First-principles data

At the DFT-r2SCAN level, CaEuAuN (Cmcm) shows a mean atomic volume of 20.4 A^3/atom.